Calculated properties

amorphous InGaZnO4, O atom (bonded to 2 In, 1 Ga and 1 Zn; 3.60 Å from the defect) at an O vacancy holding two H (charge +2; as one H on metal and a hydroxyl; the missing O was bonded to 2 In and 1 Ga; nearest metals Ga at 1.8 Å, In at 2.1 Å, In at 3.0 Å, Ga at 3.7 Å and Ga at 3.7 Å) by LAK on r²SCAN geometries (remark: such values missed their lab check; a learned potential made the glass) → NQCC C_Q for ¹⁷O 2.88 MHz